Q: What does CAM-B3LYP give for AgBSe2 (P1, triclinic)?
A: The calculated widest band gap in the vicinity of the Fermi level is 4.429 eV and the calculated ε(lowest unoccupied) − ε(highest occupied) is 4.429 eV.

Q: What does HSE06 give for the point defect P_N (next to 3 B) in AlB4N5 (Imm2, orthorhombic) (substitution level 1/25)?
A: The calculated widest band gap in the vicinity of the Fermi level is 4.112 eV and the calculated ε(lowest unoccupied) − ε(highest occupied) is 4.112 eV.

Q: What does rVV10 give for W3MoS2Se6 (Cm)?
A: The calculated widest band gap in the vicinity of the Fermi level is 0.889 eV and the calculated ε(lowest unoccupied) − ε(highest occupied) is 0.889 eV.

Task: estimate the HSE06@PBE result for ordered Si0.5Ge0.5 (Imm2, orthorhombic).
Answer: calculated widest band gap in the vicinity of the Fermi level 1.030 eV and calculated ε(lowest unoccupied) − ε(highest occupied) 1.030 eV
In the lab, Si0.5Ge0.5 (alloy, amorphous) shows an optical gap of 1.45 eV (film, hydrogenated a-Si,Ge:H, about 50 at.% Ge, glow discharge, Tauc plot).